V_{S}^0 in rhombohedral CdIn4P4S [#160] (S-rich growth conditions) was studied in r²SCAN+rVV10, where its formation energy equals 2.95 eV.
A neutral Al vacancy in Y3Ag4Al4 [Immm] (Al-rich) was studied in DFT (r2SCAN), where its formation energy equals 1.23 eV.
V_{Ag}^0 in monoclinic KAg2Te2 [#11] (Ag-rich growth conditions) was studied in r²SCAN+rVV10, where its formation energy equals 0.01 eV.
Within r²SCAN+rVV10, V_{O}^0 in monoclinic PbBi2NiO6 [#14] (O-rich growth conditions) is found to have a formation energy of 1.59 eV.
A neutral Sc vacancy in MnSc2O4 [Fd-3m] (Sc-rich) was studied in DFT (r2SCAN), where its formation energy equals 10.12 eV.
V_{N}^0 in orthorhombic Hf4NiN2 [#63] (N-rich growth conditions) was studied in DFT (r2SCAN), where its formation energy equals 4.28 eV.
A neutral Te vacancy in Ag2HgGeTe2S2 [C2] (Te-rich) was studied in r²SCAN+rVV10, where its formation energy equals 1.51 eV.
V_{S}^0 in rhombohedral CdInAsS [#160] (S-rich growth conditions) was studied in r²SCAN+rVV10, where its formation energy equals 3.11 eV.
V_{Ti}^0 in tetragonal Ti5SiSb2 [#140] (Ti-rich growth conditions) was studied in DFT (PBEsol), where its formation energy equals 1.15 eV.
Within DFT (r2SCAN), a neutral Zn vacancy in La2Pd5Zn5 [Pmmm] (Zn-rich) is found to have a formation energy of 1.19 eV.
Within DFT (r2SCAN), V_{Ge}^0 in hexagonal Ho3GeSi4 [#190] (Ge-rich growth conditions) is found to have a formation energy of 1.37 eV.
V_{Sr}^0 in orthorhombic Sr2NiRh [#38] (Sr-rich growth conditions) was studied in DFT (r2SCAN), where its formation energy equals 2.32 eV.
V_{Ni}^0 in orthorhombic NdNiGe [#62] (Ni-rich growth conditions) was studied in DFT (r2SCAN), where its formation energy equals 0.85 eV.
V_{Mn}^0 in monoclinic Y2MnFeO6 [#14] (Mn-rich growth conditions) was studied in r²SCAN+U, where its formation energy equals 4.34 eV.
Within DFT (r2SCAN), V_{Cu}^0 in orthorhombic ordered CuTe0.75Se0.25 [#25] (Cu-rich growth conditions) is found to have a formation energy of 0.29 eV.
Within r²SCAN+U, V_{O}^0 in monoclinic Sr2Ca2MnFe3O12 [#6] (O-rich growth conditions) is found to have a formation energy of 0.45 eV.
A neutral Al vacancy in LaPt2Al3 [P6/mmm] (Al-rich) was studied in DFT (r2SCAN), where its formation energy equals 2.10 eV.
Within DFT (r2SCAN), a neutral O vacancy in NiGaAlO4 [Imma] (O-rich) is found to have a formation energy of 4.80 eV.
Within DFT (r2SCAN), V_{O}^0 in monoclinic Li4Fe3Cr3Sb2O16 [#8] (O-rich growth conditions) is found to have a formation energy of 3.67 eV.
Within DFT (r2SCAN), V_{In}^0 in B1 indium(II) selenide (In-rich growth conditions) is found to have a formation energy of -0.40 eV.
V_{Ag}^0 in tetragonal LiAgIn2S4 [#82] (Ag-rich growth conditions) was studied in r²SCAN+rVV10, where its formation energy equals 1.56 eV.
V_{O}^0 in triclinic Ba7U7O24 [#1] (O-rich growth conditions) was studied in r²SCAN+U, where its formation energy equals 4.66 eV.
A neutral Cu vacancy in Cu2CdSiSe4 [I-42m] (Cu-rich) was studied in DFT (r2SCAN), where its formation energy equals 0.17 eV.
A neutral Ag vacancy in Ag3PO4 [P-43n] (Ag-rich) was studied in DFT (r2SCAN), where its formation energy equals 0.60 eV.